First-principles data

[r²SCAN+rVV10] LaO [P-3m1], (01-16) surface: surface energy = 0.9 J/m2
[r²SCAN+rVV10] BeSiP₂ (211) surface [No. 122]: surface energy = 1.4 J/m2
[r2SCAN] caesium nitrite (011̄1) surface [No. 152]: surface energy = 0.2 J/m2
[r²SCAN+rVV10] CsW₃Te₃ (112̄0) surface [No. 176]: surface energy = 0.3 J/m2
[r2SCAN] Sr₃SnTe₄ (011̄5) surface [No. 166]: surface energy = 0.3 J/m2
[r2SCAN] YBiSc₂(BO₃)₄ (011̄8) surface [No. 148]: surface energy = 0.8 J/m2
[r2SCAN] pyrite-type iridium(IV) oxide (111) surface: surface energy = 1.8 J/m2
[r2SCAN] CaHfW₂N₆ (010) surface [No. 15]: surface energy = 1.3 J/m2
[r2SCAN] Ru₄Ta₅O₁₈ (001) surface [No. 136]: surface energy = 1.7 J/m2
[PBEsol] Zr₃₆SiO₃₆ (010) surface [No. 8]: surface energy = 1.9 J/m2
[r2SCAN] RhPt6Ge [Cmcm], (131) surface: surface energy = 1.8 J/m2
[r²SCAN+rVV10] Cs₁₂Zn₅GeSe₁₂ (010) surface [No. 1]: surface energy = 0.2 J/m2
[r2SCAN] L12 tantalum trialuminide (111) surface: surface energy = 0.8 J/m2
[r2SCAN] YSi4 [P-3m1], (0001) surface: surface energy = 1.1 J/m2
[r2SCAN] Os₂Ga₅Si (110) surface [No. 12]: surface energy = 1.1 J/m2
[r2SCAN] NaTi₂Ta₂N₅ (301̄) surface [No. 12]: surface energy = 1.2 J/m2